Calculations on a Hf atom (in Cl3Hf; bonded to 3 Cl, and to N and 2 O of the surface) of the adsorbed product of the step N-H* + HfCl4 → N-HfCl3* + HCl on HfO2(001) (monoclinic, aminated, 3.8 bridging NH2 + 3.8 bridging OH per nm²) (coverage 0.95 × 10¹⁴ cm⁻²) with HSE06 ΔSCF on r2SCAN+rVV10 geometries (remark: its lab check passed, but had no case like this; the surface is metastable, as it has a lower form; the product may have lower forms; less sure for a transition metal in a compound) yield a Hf 4f7/2 binding energy shift relative to the substrate peak of 0.18 eV.
With HSE06 ΔSCF on r2SCAN+rVV10 geometries, we obtain for a Hf atom (in Cl3H3HfO4Ta; bonded to 2 O and 3 Cl, and to O of the surface) of the adsorbed product of the step Ta-O-H* + HfCl4 → Ta-O-HfCl3* + HCl (earlier: TaCl5 binds at O-H and loses Cl as HCl, then H2O replaces the grafted group's Cl with OH, releasing HCl (four times)) on SiO2(101) (α-cristobalite, single SiOH: 4.9 nm⁻²) (coverage 0.61 × 10¹⁴ cm⁻²) (remark: not checked against measurements; the product may have lower forms; less sure for a transition metal in a compound) a Hf 4f7/2 CLS relative to Hf coordinated to 4 Cl in an isolated HfCl4 molecule of -1.36 eV.